Computed values

Q: What does r2SCAN ΔSCF on r2SCAN+rVV10 geometries give for a surface Hf atom (bonded to 6 O, and to 2 F of the adsorbate; 0.8 Å below the adsorbate-free surface's top heavy atom) beside the adsorbed product of the step WF5* → WF4* + F* (earlier: WF6 dissociates at its bond to F) on bare monoclinic HfO2(-111) (coverage 0.76 per nm²) (remark: its lab check passed, but had no case like this; its calibration, in a metal, may not carry over; the product may have lower forms; less sure for a transition metal in a compound)?
A: The Hf 4f7/2 binding energy (referenced to the vacuum level of the adsorbate-free surface, calibrated to one measured line) is 22.05 eV.